[HSE06] Si dangling bond back-bonded to three O atoms near the interface of SiO2 on the polar (0001) and (000-1) faces of 4H-SiC, d = 4.6 Å into a-SiO2 from interface 1, 4H-SiC(0001) Si face / a-SiO2 (remark: one site in one model): spin-only total magnetic moment of the supercell, charge state -1 = 0.00 Bohr magnetons, d(Si–O), shortest bond of the Si atom, q = -1 = 1.708 angstrom, IAO charge on the silicon atom (q = -1) = 0.80 e
[HSE06] O vacancy with added NH near the a-Al2O3/a-In3GaZn2O8 interface, depth in a-In3GaZn2O8 = 0.4 Å, relative to interface 1 (remark: one site in one model): spin-only total magnetic moment of the supercell, charge state +1 = 1 Bohr magnetons, largest atomic Hirshfeld spin population, on N, charge state +1 = 0.73 Bohr magnetons
[HSE06] missing O atom with 2 H atoms added, near the boundary of amorphous SiO2 on amorphous InGaZnO4, depth in a-InGaZnO4 = 0.8 Å, relative to interface 1 (remark: one site in one model; the passivant doesn't stay bonded at the defect): spin-only total magnetic moment of the supercell, charge state +3 = 1 Bohr magnetons, largest atomic Hirshfeld spin population, on In, charge state +3 = 0.51 Bohr magnetons
[HSE06] single Se atom adsorbed on a free-standing 2H-WSe2 monolayer at +4% biaxial strain (remark: such sites, shapes and spins missed their lab check): net magnetic moment from spin at q = 0 = 0.0 Bohr magnetons
[HSE06] O vacancy near the SiO2/Si0.75Ge0.25(110) interface, Si0.75Ge0.25 coherently strained to Si, 4.7 Å from interface 2 in a-SiO2, coordinated by 2 Si (remark: one site in one model): spin-only total magnetic moment of the supercell, charge state 0 = 0.00 Bohr magnetons, shortest Si–Si internuclear distance across the vacancy with defect charge q = 0 = 2.38 angstrom
[HSE06] H_i at the Si3N4/GaN interface for both polarities of GaN, 5.4 Å into the GaN from interface 2, the N face, (000-1), of GaN against Si3N4, bonded to 1 Ga + 1 N at charge +1, bonded to 3 Ga at charge -1 (remark: one site in one model): spin-only total magnetic moment of the supercell, charge state +1 = 0.00 Bohr magnetons, d(H–N), shortest bond of the H atom, q = +1 = 1.007 angstrom, IAO charge on the hydrogen atom (q = +1) = 0.24 e
[HSE06] interstitial H near the interface of amorphous HfO2 on amorphous InGa3Zn2O8, 0.6 Å into the amorphous InGa3Zn2O8 from interface 2, bonded to 1 O at charge +1, bonded to 1 Ga + 1 Hf at charge -1 (remark: one site in one model): spin-only total magnetic moment of the supercell, charge state 0 = 1 Bohr magnetons, d(H–Ga), shortest bond of the H atom, q = 0 = 1.612 angstrom, IAO charge on the hydrogen atom (q = 0) = -0.23 e, largest atomic Hirshfeld spin population, on O, charge state 0 = 0.79 Bohr magnetons
[HSE06] substitutional defect Ge_Ga in an unsupported GaTe sheet one monolayer thick (remark: such sites, shapes and spins missed their lab check): net magnetic moment from spin at q = +1 = 0.0 Bohr magnetons, d_min(Ge–Ga) in charge state +1 = 2.51 angstrom, QB(Ge) at q = +1 = 0.29 e, net magnetic moment from spin at q = 0 = 1 Bohr magnetons, d_min(Ge–Ga) in charge state 0 = 2.58 angstrom, QB(Ge) at q = 0 = 0.29 e